DFT results

According to PET-OMat-S (machine-learned potential), Al₃InN₃Sb (space group Cm) has an energy of formation of -0.63 eV/atom.
According to DFT (r2SCAN), CdPb₂SnTe₄ (space group R3m) (ordered R3m structure with 30% unlike-atom pairs) has an energy of formation of -0.42 eV/atom.
According to DFT (PBEsol), BeCd₄Te₅ (space group I4̄) has an energy of formation of -0.36 eV/atom.
According to MACE-MPA-0 (machine-learned potential), CeMgOP (space group R3̄m) has an energy of formation of -2.02 eV/atom.
According to LAK, Ge₂S₇Sc₂ (space group C2/m) (remark: doubtful: it includes the strain energy of another functional's geometry) has an energy of formation of -1.06 eV/atom.
At the r2SCAN+rVV10 level, Pt₂S₃Te₃Zr (space group P3m1) shows an energy of formation of -0.73 eV/atom.
According to hybrid DFT (HSE06), MoS₆Sn₂ (space group P3̄1m) (remark: doubtful: it includes the strain energy of another functional's geometry) has an energy of formation of -0.37 eV/atom.
At the DFT-LDA level, Cu2BiSbS2H4 (space group Amm2) (remark: doubtful: it includes the strain energy of another functional's geometry) shows an energy of formation of 0.21 eV/atom.
At the MACE-MPA-0 (machine-learned potential) level, Cu₂MoZr₅ (space group I4/mmm) shows an energy of formation of -0.04 eV/atom.
According to rev-vdW-DF2, ReSe₃TeV (space group Pm) has an energy of formation of -0.45 eV/atom.
At the hybrid DFT (HSE06) level, B₂CLa (space group R3̄m) shows an energy of formation of -0.47 eV/atom.
According to r2SCAN+rVV10, S₃Ta₄Te₅ (space group Cm) has an energy of formation of -0.72 eV/atom.